O vacancy with 2 added H atoms near the monoclinic HfO2(001)/amorphous SiO2 interface (0.2 Å into the monoclinic HfO2 from interface 1) was studied in TASK (remark: one site in one model; a metastable level in HSE06; a nearby site is lower; a lower state of another sort isn't counted; includes a wider rearrangement of the stack; the same calculation in HSE06 missed its lab check), where its (+2/+1) charge transition level above the VBM of monoclinic HfO2 equals 4.25 eV. interstitial H in amorphous Ga2O3 (180-atom sample no. 3) was studied in HSE06 + transition-state theory with r2SCAN prefactors (remark: a learned potential made the glass; the activation energy is too high, to judge by measurements), where its activation energy for defect diffusion (charge +1, 100–400 °C) equals 0.89 eV and its log10 of the diffusion prefactor in cm²/s (charge +1, 100 to 400 °C) equals -2.3. Within rev-vdW-DF2, the reaction RhCl(PF3)2* → RhCl(PF3)* + PF3* on Rh(211) precovered with 7.3 CO per nm² (1.78 nm² cell) (remark: this method missed its lab check on clean surfaces' barriers) is found to have an Ea,app (from the gas-phase reactant) of -3.05 eV. Within HSE06-D3(BJ)//r2SCAN+rVV10, the etch step PF3(g) → F (on 1 Si) + PF2 (on 1 Ge) (PF3 breaking its P-F bond) on clean Si0.5Ge0.5(100)-p(2×2) with buckled dimers (1.22 nm² cell) (remark: not checked against measurements; a higher saddle may lie on the way; one random arrangement of the alloy) is found to have an activation energy Ea with respect to the adsorbed reactant state of 0.73 eV, an E(TS) − E(separated reactants) of -0.24 eV and a backward barrier of 1.21 eV.